First-principles data

With scalar-relativistic CCSD(T), we obtain for an isolated system of one neutral helium atom and one neutral rhenium atom (lowest electronic state found, classical scattering by the repulsive part of the potential, by centre-of-mass energy) (remark: not checked against measurements) a momentum-transfer cross section (at 100 eV) of 1.71 Å², a momentum-transfer cross section (at 300 eV) of 0.905 Å², a momentum-transfer cross section (at 1000 eV) of 0.392 Å² and a momentum-transfer cross section (at 3000 eV) of 0.157 Å².

With scalar-relativistic r²SCAN, we obtain for an isolated system of one neutral potassium atom and one neutral vanadium atom (lowest electronic state found, classical scattering by the repulsive part of the potential, by centre-of-mass energy) (remark: not checked against measurements) a momentum-transfer cross section (at 100 eV) of 3.34 Å², a momentum-transfer cross section (at 300 eV) of 1.91 Å², a momentum-transfer cross section (at 1000 eV) of 0.955 Å² and a momentum-transfer cross section (at 3000 eV) of 0.440 Å².

With scalar-relativistic ωB97M-V, we obtain for an isolated pair of neutral Sb and Tl atoms (lowest electronic state found, classical scattering by the repulsive part of the potential, by centre-of-mass energy) (remark: not checked against measurements) a momentum-transfer cross section (at 100 eV) of 5.88 Å², a momentum-transfer cross section (at 300 eV) of 3.92 Å², a momentum-transfer cross section (at 1000 eV) of 2.30 Å² and a momentum-transfer cross section (at 3000 eV) of 1.28 Å².

Calculations on an isolated system of one neutral scandium atom and one neutral zirconium atom (lowest electronic state found, classical scattering by the repulsive part of the potential, by centre-of-mass energy) with scalar-relativistic r²SCAN (remark: not checked against measurements) yield a momentum-transfer cross section (at 100 eV) of 4.01 Å², a momentum-transfer cross section (at 300 eV) of 2.47 Å², a momentum-transfer cross section (at 1000 eV) of 1.30 Å² and a momentum-transfer cross section (at 3000 eV) of 0.634 Å².

Calculations on an isolated pair of neutral C and Rh atoms (lowest electronic state found, classical scattering by the repulsive part of the potential, by centre-of-mass energy) with scalar-relativistic LDA (remark: not checked against measurements) yield a momentum-transfer cross section (at 100 eV) of 2.25 Å², a momentum-transfer cross section (at 300 eV) of 1.42 Å², a momentum-transfer cross section (at 1000 eV) of 0.692 Å² and a momentum-transfer cross section (at 3000 eV) of 0.305 Å².

Calculations on an isolated pair of neutral Mn and Os atoms (lowest electronic state found, classical scattering by the repulsive part of the potential, by centre-of-mass energy) with scalar-relativistic CCSD(T) (remark: not checked against measurements; less sure, as one determinant describes the pair poorly) yield a momentum-transfer cross section (at 100 eV) of 3.94 Å².

Calculations on an isolated system of one neutral boron atom and one neutral mercury atom (lowest electronic state found, classical scattering by the repulsive part of the potential, by centre-of-mass energy) with scalar-relativistic LDA (remark: not checked against measurements) yield a momentum-transfer cross section (at 100 eV) of 2.71 Å², a momentum-transfer cross section (at 300 eV) of 1.59 Å², a momentum-transfer cross section (at 1000 eV) of 0.770 Å² and a momentum-transfer cross section (at 3000 eV) of 0.349 Å².

With scalar-relativistic Hartree-Fock, we obtain for an isolated system of one neutral aluminum atom and one neutral platinum atom (lowest electronic state found, classical scattering by the repulsive part of the potential, by centre-of-mass energy) (remark: not checked against measurements) a momentum-transfer cross section (at 100 eV) of 3.92 Å², a momentum-transfer cross section (at 300 eV) of 2.43 Å², a momentum-transfer cross section (at 1000 eV) of 1.26 Å² and a momentum-transfer cross section (at 3000 eV) of 0.637 Å².

With scalar-relativistic ωB97M-V, we obtain for an isolated system of one neutral titanium atom and one neutral gold atom (lowest electronic state found, classical scattering by the repulsive part of the potential, by centre-of-mass energy) (remark: not checked against measurements) a momentum-transfer cross section (at 100 eV) of 4.35 Å², a momentum-transfer cross section (at 300 eV) of 2.77 Å², a momentum-transfer cross section (at 1000 eV) of 1.57 Å² and a momentum-transfer cross section (at 3000 eV) of 0.843 Å².

Calculations on an isolated system of one neutral phosphorus atom and one neutral technetium atom (lowest electronic state found, classical scattering by the repulsive part of the potential, by centre-of-mass energy) with scalar-relativistic ωB97M-V (remark: not checked against measurements) yield a momentum-transfer cross section (at 100 eV) of 3.69 Å², a momentum-transfer cross section (at 300 eV) of 2.30 Å², a momentum-transfer cross section (at 1000 eV) of 1.15 Å² and a momentum-transfer cross section (at 3000 eV) of 0.554 Å².

With scalar-relativistic Hartree-Fock, we obtain for an isolated system of one neutral gallium atom and one neutral xenon atom (lowest electronic state found, classical scattering by the repulsive part of the potential, by centre-of-mass energy) (remark: not checked against measurements) a momentum-transfer cross section (at 100 eV) of 4.96 Å², a momentum-transfer cross section (at 300 eV) of 3.02 Å², a momentum-transfer cross section (at 1000 eV) of 1.68 Å² and a momentum-transfer cross section (at 3000 eV) of 0.875 Å².

With scalar-relativistic r²SCAN, we obtain for an isolated system of one neutral selenium atom and one neutral indium atom (lowest electronic state found, classical scattering by the repulsive part of the potential, by centre-of-mass energy) (remark: not checked against measurements) a momentum-transfer cross section (at 100 eV) of 4.66 Å², a momentum-transfer cross section (at 300 eV) of 3.00 Å², a momentum-transfer cross section (at 1000 eV) of 1.69 Å² and a momentum-transfer cross section (at 3000 eV) of 0.881 Å².

With scalar-relativistic Hartree-Fock, we obtain for an isolated pair of neutral Na and Pb atoms (lowest electronic state found, classical scattering by the repulsive part of the potential, by centre-of-mass energy) (remark: not checked against measurements) a momentum-transfer cross section (at 100 eV) of 4.00 Å², a momentum-transfer cross section (at 300 eV) of 2.42 Å², a momentum-transfer cross section (at 1000 eV) of 1.22 Å² and a momentum-transfer cross section (at 3000 eV) of 0.607 Å².

Calculations on an isolated pair of neutral Cd and Re atoms (lowest electronic state found, classical scattering by the repulsive part of the potential, by centre-of-mass energy) with scalar-relativistic MP2 (remark: not checked against measurements; less sure, as one determinant describes the pair poorly) yield a momentum-transfer cross section (at 100 eV) of 5.45 Å².

Calculations on an isolated system of one neutral hydrogen atom and one neutral argon atom (lowest electronic state found, classical scattering by the repulsive part of the potential, by centre-of-mass energy) with scalar-relativistic PBE0 (remark: not checked against measurements) yield a momentum-transfer cross section (at 100 eV) of 0.795 Å², a momentum-transfer cross section (at 300 eV) of 0.326 Å², a momentum-transfer cross section (at 1000 eV) of 0.0904 Å² and a momentum-transfer cross section (at 3000 eV) of 0.0234 Å².

Calculations on an isolated system of one neutral hydrogen atom and one neutral hafnium atom (lowest electronic state found, classical scattering by the repulsive part of the potential, by centre-of-mass energy) with scalar-relativistic LDA (remark: not checked against measurements) yield a momentum-transfer cross section (at 100 eV) of 1.17 Å², a momentum-transfer cross section (at 300 eV) of 0.568 Å², a momentum-transfer cross section (at 1000 eV) of 0.222 Å² and a momentum-transfer cross section (at 3000 eV) of 0.0821 Å².